Simulation summary

[DFT-HSE06] ZnTe (zinc telluride), Ta_Zn defect: Ta–Zn nearest-neighbour bond length for charge -1 = 2.63 Å, Ta off-site displacement, q = -1 = 0.42 Å